Calculated properties

We ran r2SCAN with independent particles and HSE06's gap, at 589 nm on orthorhombic Cs3Ti2O2Br7 (Cmcm, #63) and found that its birefringence at 589 nm (if below the direct band gap) is 0.107 and its refractive index at 589 nm (for photon energies below the direct gap) is 1.91.
When cubic B3N2 (I-43d, #220) is calculated with r2SCAN with independent particles and HSE06's gap, at 589 nm, the birefringence at 589 nm (if below the direct band gap) is 0.000 and the refractive index at 589 nm (for photon energies below the direct gap) is 2.27.
We ran r2SCAN with independent particles and HSE06's gap, at 589 nm on Mg2AsI6Br (P-1) and found that its birefringence at 589 nm (if below the direct band gap) is 0.160 and its refractive index at 589 nm (for photon energies below the direct gap) is 2.02.
When triclinic Mg2Zn5Al2(Br2Cl)2(OH)14F4 (P-1, #2) is calculated with r2SCAN+rVV10 with independent particles and HSE06's gap, at 589 nm, the birefringence at 589 nm (if below the direct band gap) is 0.620.